First-principles data

Task: estimate the RPBE//rev-vdW-DF2 result for CC(O)CHCO(a) → OCCHCO(a) + C(a) on the cobalt (0001) surface (remark: not checked against measurements).
Answer: ΔE of reaction with adsorbates at infinite separation 0.04 eV

Q: What does DFT-LDA give for Ga-substituted wurtzite Al0.67Sc0.33N (16.7% cation-site substitution) ((0001) film, equibiaxial strain -1%, one SQS realization (Al24Sc16Ga8N48), single polarization domain) (remark: the same calculation in r2SCAN+rVV10 missed its lab check)?
A: The effective piezoelectric coefficient d33,f of a clamped film along the film normal is 9.55 pm/V.

Task: estimate the r²SCAN-D4//ωB97X-D3(BJ) result for the reaction WHCl(g) → WH(g) + Cl(g) (remark: not checked against measurements).
Answer: bond dissociation energy (BDE) at 0 K 4.40 eV

Task: estimate the transition-state theory on PBEsol with r²SCAN+rVV10's prefactor result for one adsorbed O atom on an Cu(100) substrate (remark: the same calculation in r2SCAN+rVV10 missed its lab check on barriers).
Answer: single-path hopping rate in the most favourable direction at 25 °C 0.040 s⁻¹, single-path hopping rate in the most favourable direction at 100 °C 28 s⁻¹, single-path hopping rate in the most favourable direction at 250 °C 48000 s⁻¹ and single-path hopping rate in the most favourable direction at 400 °C 3e+06 s⁻¹

Task: estimate the PBE0-D3(BJ) result for the gas-phase reaction Hf(OSiMe3)4 → Hf(OSiMe3)3 + OSiMe3.
Answer: d(Hf-O) to the leaving ligand in the reactant 1.931 angstrom, total WMBO to the leaving ligand 0.95, relaxed stretching force constant of the bond being broken 381 N/m, net charge on the dissociating ligand in the undissociated reactant from Bader analysis -0.68 e and unrelaxed electronic dissociation energy 592 kJ mol⁻¹

Q: What does LAK on r²SCAN geometries give for an In atom (neighbours O at 2.10, 2.14, 2.16, 2.18 and 2.18 Å; nearest metal Ga at 3.36 Å; 3.1 Å from the defect) at interstitial H (charge 0; as H on metal; nearest metals In at 2.3 Å, Ga at 3.1 Å, In at 3.1 Å, Zn at 3.2 Å and In at 3.2 Å) in low-density a-InGaZnO4 (ρ = 5.24 g/cm³) (remark: a learned potential made the glass; the isotropic part lacks core polarization; this form is never the stable one in HSE06)?
A: The ¹¹⁵In hyperfine tensor average (Axx + Ayy + Azz)/3 is -51.6 MHz, the ¹¹⁵In hyperfine coupling tensor principal component (smallest in magnitude) is -50.1 MHz, the ¹¹⁵In hyperfine interaction along the principal axis of second-strongest coupling is -52.1 MHz and the ¹¹⁵In A-tensor principal value (largest by absolute value) is -52.6 MHz.

Q: What does B2GP-PLYP-D3(BJ)//ωB97X-D3(BJ) give for gaseous Si(nPr)(OMe)3 (name: trimethoxy(propyl)silane) (remark: not checked against measurements)?
A: The VIE is 9.86 eV and the adiabatic ionisation energy is 8.87 eV.

Task: estimate the r²SCAN+rVV10 result for a 5-layer stack of BN in Ab Ca Bc Ca Ab stacking (site order: bottom to top, uppercase = anion) (remark: not checked against measurements).
Answer: ⟨φ⟩_5 − ⟨φ⟩_4 (layer averages of the electrostatic potential at the atoms, numbered from the lowest layer) 93.9 mV and transferred electron density Δn from layer 4 (lower) to layer 5 (upper) -2.94 ×10¹² cm⁻²